First-principles data

Compound & System & Functional & Remark & Result \\
\hline
adsorbed NH₃ on the clean p(2×2)-reconstructed Si₀.₅Ge₀.₅(100) surface with buckled dimers & adsorbed as the whole molecule, 0.82 per square nanometre & rev-vdW-DF2//r2SCAN+rVV10 & the same calculation in r2SCAN+rVV10 missed its lab check; one random arrangement of the alloy & adsorbate binding energy Eb (more negative = stronger binding) -1.35 eV \\
hydroxylated α-cristobalite SiO₂(101) with 4.9 single silanols per nm² & reaction O-H* + Ru(EtCp)(dmpd) → O-Ru(EtCp)* + Hdmpd (first ligand exchange; dmpd = 2,4-dimethylpentadienyl), periodic surface cell, 1.63 nm² & transition-state theory on r2SCAN+rVV10 & this method missed its lab check on barriers; the products lie above the transition state & log10 of the rate coefficient in s⁻¹ for crossing the barrier out of the adsorbed state at 100 °C -1.3; log10 of the rate coefficient in s⁻¹ for crossing the barrier out of the adsorbed state at 200 °C 1.8; log10 of the rate coefficient in s⁻¹ for crossing the barrier out of the adsorbed state at 300 °C 3.8; log10 of the rate coefficient in s⁻¹ for crossing the barrier out of the adsorbed state at 400 °C 5.2 \\